Within VASP (PBEsol with hybrid band edges), cubic GaN, doped with 10^15.6 cm⁻³ Mg, grown at 1150 °C with anion share 1 and 10^−1 bar of hydrogen, annealed at 800 °C (remark: hydrogen from H2 or its compound with the anion, whichever gives it the lower chemical potential) is found to have an acceptor level of 0.127 eV.